Simulation summary

According to PBEsol, Ag2MgGeSeTe3 (Cm) has a lowest ω_opt(Γ) (< 0 if imaginary) of 28.25 1/cm.